DFT results

Task: estimate the HSE06 hybrid DFT result for a pair made of substitutional Sc on the Al site and substitutional Li on the Al site in wurtzite aluminum nitride (charge 0, spin 1, about Cs symmetry, nucleus: Al with 4 N at 1.87 to 1.89 Å, 1.89 Å from the atom with the most spin, mean of 2 alike) (remark: the isotropic part lacks core polarization).
Answer: a_iso(²⁷Al) -13.0 MHz and ²⁷Al anisotropic hyperfine constant b (A∥ = a + 2b) 0.59 MHz